Q: What does SevenNet-0 (machine-learned potential) give for CsCuF3 in P4/mbm, no. 127?
A: The isotropic shear modulus μ (Hill approximation) is 11.82 GPa, the Young's modulus (Voigt–Reuss–Hill average) is 30.38 GPa, the single-crystal elastic constant C11 is 34.61 GPa, the single-crystal elastic constant C12 is 4.76 GPa, the single-crystal elastic constant C13 is 17.38 GPa and the single-crystal elastic constant C33 is 99.62 GPa.